Computed values

Within r²SCAN+SOC, K4Ru(NO2)6 (R-3) is found to have a valence spin splitting of 0.00 meV, a valence spin splitting coefficient α of 0.00 eV Å, a conduction spin splitting of 0.00 meV and a conduction spin splitting coefficient α of 0.00 eV Å.
Within r²SCAN+SOC, ZrTa(PO4)3 (R3c) is found to have a valence spin splitting of 0.00 meV and a conduction spin splitting of 0.00 meV.